Simulation summary

HISS gives an O-vacancy defect with 2 added Cl near the interface of amorphous SiO2 on amorphous InGaZnO4, model 2 (1.2 Å into the amorphous InGaZnO4 from interface 1) (remark: one site in one model; the defect moves or rebonds away from this site; a nearby site is lower; a lower structure may be missing; includes a wider rearrangement of the stack; not checked against measurements) a binding energy (positive if bound) relative to 2 free Cl atoms (charge +2 before and after) of 2.06 eV, a binding energy (positive if bound) relative to 2 free Cl atoms (Fermi level at the VBM of amorphous InGaZnO4) of 2.06 eV and a binding energy (positive if bound) relative to 2 free Cl atoms (Fermi level at mid-gap of amorphous InGaZnO4) of 2.33 eV.